Compound & Space group & measured & Method & Result \\
\hline
monoclinic aluminium orthoborate (AlBO$_{3}$) & C2/c & - & DFT-r2SCAN & mass density 3.55 g/cm3; formation energy with respect to competing phases 54 meV atom⁻¹; crystal binding energy relative to isolated atoms 6.56 eV atom⁻¹ \\
triclinic B1 Be4 N8 P1 Si2 & P1 & - & DFT-r2SCAN & mass density 3.28 g/cm3; formation energy with respect to competing phases 44 meV atom⁻¹; crystal binding energy relative to isolated atoms 5.79 eV atom⁻¹ \\
tetragonal Al1 O5 Sr2 Y1 & P4$_{2}$/mnm & - & DFT-r2SCAN & mass density 4.55 g/cm3; formation energy with respect to competing phases 32 meV atom⁻¹; crystal binding energy relative to isolated atoms 6.18 eV atom⁻¹ \\
monoclinic Ga2 O4 Se1 Ti1 & C2 & - & r2SCAN+U+rVV10 & mass density 5.15 g/cm3; formation energy with respect to competing phases 47 meV atom⁻¹ \\
Fe5AlGeSi3 & R3m & - & DFT-r2SCAN & mass density 7.26 g/cm3; formation energy with respect to competing phases 94 meV atom⁻¹; crystal binding energy relative to isolated atoms 4.64 eV atom⁻¹; N(E$_{F}$) 0.17 per eV per atom \\
Mn(NO3)2 & Pa-3 & Mn(NO3)2 (orthorhombic): density 2.2 g/cm³ (298 K) & r2SCAN+U & mass density 2.64 g/cm3; formation energy with respect to competing phases -4 meV atom⁻¹ \\
trigonal Ag6 K1 La1 O12 Sb1 Sc3 & P312 & - & DFT-r2SCAN & mass density 5.77 g/cm3; crystal binding energy relative to isolated atoms 4.91 eV atom⁻¹ \\
CrBe4H4 & I4/mmm & - & DFT-PBEsol & mass density 2.29 g/cm3; formation energy with respect to competing phases 231 meV atom⁻¹; N(E$_{F}$) 0.03 per eV per atom \\